Calculations on MgCuZn₄O₆ [#156] (+3% biaxial strain in the (0001) plane, other dimensions held) with GGA-PBE yield a strain energy of 18.48 meV/atom and a mean biaxial stress (tension positive) of 7.733 GPa. Calculations on rock salt lead monosulfide (-1.2% uniaxial strain along [001]) with revPBE yield a strain energy of 1.444 meV/atom and a uniaxial normal stress (compression negative) of -1.412 GPa. Calculations on Chevrel-type LuMo₆S₈ (+2.4% biaxial strain in the (0001) plane) with PET-OMat-S (machine-learned potential) yield a strain energy of 7.966 meV/atom and a mean biaxial stress (tension positive) of 2.830 GPa. Calculations on a sheet of SnHgTeSe (+0.75% uniaxial strain in its plane, at right angles to a shortest lattice vector) with PET-OMat-S (machine-learned potential) yield a strain energy of 0.302 meV/atom and a uniaxial stress as force per unit width (positive for tension) of 0.296 N/m. With PET-MAD-S 1.6 (machine-learned potential), we obtain for Hf2VPtSi4 [Pm] (+2% uniaxial strain along [100]) a strain energy of 4.303 meV/atom and a uniaxial normal stress (compression negative) of 2.611 GPa. Calculations on ZrTiN₂O [#8] (+1.6% uniaxial strain along [100], other dimensions held) with MACE-MPA-0 (machine-learned potential) yield a strain energy of 2.338 meV/atom and a uniaxial normal stress (compression negative) of 4.002 GPa. Calculations on Li₈PbO₆ (octalithium plumbate) [#148] (-1% biaxial strain in the (11-20) plane) with MACE-MPA-0 (machine-learned potential) yield a strain energy of 0.933 meV/atom and a mean biaxial stress (tension positive) of -1.591 GPa. Calculations on SnGeO₄ [#13] (+2% biaxial strain in the (001) plane, other dimensions held) with WC yield a strain energy of 11.26 meV/atom and a mean biaxial stress (tension positive) of 7.785 GPa. With PET-OMAD-S+D3(BJ) (machine-learned potential), we obtain for Cd₂SeTe [#115] (-1.6% biaxial strain in the (001) plane) a strain energy of 2.067 meV/atom and a mean biaxial stress (tension positive) of -0.682 GPa. Calculations on BiSbSe₃ [#62] (-3% uniaxial strain along [010]) with PET-OMat-S+D3(BJ) (machine-learned potential) yield a strain energy of 4.093 meV/atom and a uniaxial normal stress (compression negative) of -1.658 GPa. With GGA-PBE, we obtain for Sn₃Ge₃Si₄ [#44] (+2.4% biaxial strain in the (100) plane) a strain energy of 10.71 meV/atom and a mean biaxial stress (tension positive) of 2.520 GPa. With GGA-PBE, we obtain for Pd₂Ni₂GeSi₃ [#6] (-3.6% biaxial strain in the (010) plane, other dimensions held) (remark: doubtful) a strain energy of 38.98 meV/atom.